{"compound": "isolated slab with 8 metal-atom layers built from bulk P42/nmc HfO2 in the (112) orientation", "system": "indexed on a 3.6 × 3.6 × 5.2 Å cell, with 3 NH3 taken up on each face per 36 Å² cell", "method": "r2SCAN+rVV10", "remark": "not checked against measurements", "polymorph energy of the bulk from which the slab was cut, measured from the monoclinic (P21/c) bulk [meV per cation]": 127.8}
{"compound": "interstitial nitrogen impurity just beneath the (10-10) face of ruthenium", "system": "1.4 N atoms/nm², most stable site 2.15 to 4.3 Å deep", "method": "rev-vdW-DF2", "lowest of three vibrational eigenfrequencies with only the N atom free to move [cm^-1]": 423, "wavenumber ν̃ of the second highest of three localised nitrogen vibrations in a static lattice [cm^-1]": 535, "frozen-host frequency of the hardest of the three vibrational modes of the nitrogen atom [cm^-1]": 541}
{"compound": "the gas-phase dissociative electron attachment e⁻ + SiClBr3 → SiClBr2⁻ + Br", "method": "B2GP-PLYP-D3(BJ)//ωB97X-D3(BJ)", "remark": "not checked against measurements", "0 K thermochemical limit for the reaction [eV]": 0.78}
{"compound": "Si3H8 on Ni/Si-terminated NiSi(111) with 2.6 preadsorbed Si atoms per nm²", "system": "1.16 nm² cell", "method": "r2SCAN+rVV10//rev-vdW-DF2", "remark": "the same calculation in rev-vdW-DF2 missed its lab check on clean surfaces; an adsorbed state may be short-lived", "change in adsorption energy relative to the clean surface (positive = weaker binding) [eV]": 0.14}
{"compound": "bcc Mo(110) / C2/m Al8Mo3(010) junction", "system": "listed from the bottom up, matched at 26:2 surface cells, strained by up to 1.5%, each crystal's close-packed rows turned from the last one's by 16°", "method": "RPBE", "remark": "the same calculation in r2SCAN missed its lab check; an idealized interface", "adhesion work of Al8Mo3 atop Mo [J/m^2]": 3.31}
{"compound": "SiO2 (amorphous, dried, strained exposed Si, 1.4 free OH/nm²)", "system": "reaction O-H* + Hf(NMe2)4 → O-Hf(NMe2)3* + HNMe2 (Hf(NMe2)4 = tetrakis(dimethylamido)hafnium) at a full inhibitor layer of butanethiol (bound by BuSH → C4H9S* + H*; 0.7 per nm²), 1.45 nm² cell, gas at 10 Pa", "method": "transition-state theory on optB88-vdW//r2SCAN+rVV10", "remark": "not checked against measurements; from a constrained structure, not a true saddle; one patch of a glass that a learned potential made; the slab has a lower form; with estimated vibrations", "common logarithm of the net per-site reaction rate in s⁻¹ at 150 °C, competition from other reactions ignored": 1.7, "common logarithm of the net per-site reaction rate in s⁻¹ at 250 °C, competition from other reactions ignored": 3.1, "common logarithm of the net per-site reaction rate in s⁻¹ at 350 °C, competition from other reactions ignored": 1.5}
{"compound": "cobalt disilicide", "space_group": "Fm-3m", "system": "free-standing [110] nanowire (d = 0.46 nm), 5 atoms per repeat, as Co2Si3", "method": "PBEsol on rescaled r2SCAN geometries", "remark": "functionals differ widely on its moments", "maximum atomic magnetic moment [Bohr magnetons]": 0.08, "algebraically smallest magnetic moment on any atom (largest moment defined as positive) [Bohr magnetons]": 0.00, "net magnetic moment per 5-atom cell (sum of atomic moments) [Bohr magnetons]": 0.10}
{"compound": "F at the coincidence interface of Mo(110) with Ru(0001)", "system": "substituting on the most open Mo site, one solute atom per 1.05 nm², matched at 15:16 surface cells, rotated by 24.7°, Ru strained by 3% and 0.9%", "method": "r2SCAN", "remark": "not checked against measurements; an idealized interface, with no sites tried inside the Ru; the solute relaxes over 1 Å off that site", "solute segregation energy, referenced to a substitutional site in bulk Mo (negative values favour segregation) [eV]": -1.32}
{"compound": "amorphous WO3 with 4.1 OH per nm² (a model of tungsten's native oxide)", "system": "reaction O-H* + Ru(tmm)(CO)3 → O-Ru(CO)3(tmm·H)* (Ru(tmm)(CO)3 = tricarbonyl(trimethylenemethane)ruthenium), 1.46 nm² cell", "method": "r2SCAN+rVV10", "remark": "one patch of a glass that a learned potential made", "length of the new H-C bond in the product [Å]": 1.09, "length of the new Ru-O bond in the product [Å]": 2.11}
{"compound": "Ti(HCl)NCl3 adsorbed on TiN(100) exposing both N and Ti atoms", "method": "RPBE//rev-vdW-DF2", "remark": "the same calculation in rev-vdW-DF2 missed its lab check; some starts fell apart, so it may be short-lived", "formation energy (reference phases: Ti(s), HCl(g), NH3(g), H2(g)) [eV]": -4.94}
{"compound": "perovskite CaTiO3 with 1 Al for Ti and 1 Ta for Ti in 8 formula units", "system": "lowest arrangement found, stress-free, space group P-1, pseudocubic axes a ≤ b ≤ c, single domain at 0 K and fixed strain", "method": "PBEsol", "remark": "the same calculation in r2SCAN+rVV10 missed its lab check; a very soft mode makes the permittivity uncertain along one axis; functionals disagree over twofold along one direction; r2SCAN+rVV10 overestimates undoped CaTiO3's permittivity", "directionally averaged static relative permittivity εr": 285, "zero-frequency relative permittivity along a": 199, "b-axis static k value": 295, "static εr along c": 362}
{"compound": "HMe-amd adsorbed on Co(0001)", "system": "HMe-amd: N,N'-dimethylacetamidine", "method": "r2SCAN+rVV10//rev-vdW-DF2", "remark": "the same calculation in rev-vdW-DF2 missed its lab check on binding energies", "harmonic Gibbs free energy of adsorption at 10 Pa and 200 °C [eV]": -0.25, "harmonic Gibbs free energy of adsorption at 10 Pa and 300 °C [eV]": 0.06, "harmonic Gibbs free energy of adsorption at 10 Pa and 400 °C [eV]": 0.37}